Simulation summary

We ran DFT (PBEsol) on a neutral Bi vacancy (VBi) in monoclinic BiAu2In [Pm] (24-atom host supercell, chemical potentials taken from the elemental phases) and found that its defect formation energy is 1.13 eV.
When cubic potassium hexafluoroantimonate (001) [Fm-3m] (d_slab = 13.6 Å) is calculated with MACE-MPA-0 (machine-learned potential), the surface energy γ is 0.12 J/m^2.